Simulation summary

Task: estimate the PBEsol result for Cl_S in iron indium sulfide (I41/amd) (1 in 16).
Answer: substitution energy E_sub -0.44 eV